{"formula": "full-Heusler Fe2GeTi (311) surface", "case": "NSP calculation", "xc": "r²SCAN", "surface formation energy [J m-2]": 3.1}
{"formula": "ILa4O4Sb", "sg": "C2/m", "xc": "G0W0 with the Bethe-Salpeter equation (from r2SCAN)", "lowest direct exciton energy (G0W0+BSE) [eV]": 1.03, "computed electron–hole binding energy counted in the optical gap E_opt [eV]": 0.22}
{"formula": "CaO6Ti3", "sg": "Ia-3", "xc": "r²SCAN", "G [GPa]": 63, "Young's modulus (Y) [GPa]": 167}
{"formula": "Cu4O4V", "sg": "P21/m", "xc": "r2SCAN+U", "net spin moment [μB/atom]": 0.0}
{"formula": "IrNi3O6", "sg": "R3", "xc": "r2SCAN+U", "computed lowest direct bandgap [eV]": 0.39}
{"formula": "RaTe3", "sg": "P42/ncm", "xc": "HSE06", "computed bandgap energy [eV]": 1.2}
{"formula": "AlSbO4", "sg": "P-421m", "xc": "r2SCAN+rVV10", "computed bandgap energy [eV]": 2.6}
{"formula": "CrSbSr", "sg": "P4/nmm", "xc": "r2SCAN+rVV10", "net spin moment [μB/atom]": 0.0}
{"formula": "Co3MnTa2", "sg": "P63/mmc", "xc": "r2SCAN+rVV10", "volume per atom [Å³ per atom]": 13}
{"formula": "Sn2Sr", "sg": "P-3m1", "xc": "r2SCAN+rVV10", "formation energy per atom [eV/atom]": -0.6}
{"formula": "Ag3Bi2Cs3", "sg": "C2/m", "xc": "HSE06", "computed lowest direct bandgap [eV]": 1.58, "computed energy gap including spin-orbit interaction [eV]": 1.22}
{"formula": "Cd2AlAsS2", "sg": "R3m", "xc": "HSE06", "computed lowest direct bandgap [eV]": 2.02}